| Compound | Space group | System | Theory | Remark | Maximum zone-center phonon frequency (no LO-TO splitting) [cm⁻¹] |
|---|---|---|---|---|---|
| LuNbS4 | P2/c | - | HSE06 hybrid DFT | without LO-TO splitting | 443 |
| Pb4CGe3 | P-4m2, no. 115 | +3% biaxial strain in the (001) plane | r2SCAN meta-GGA | without LO-TO splitting | 354 |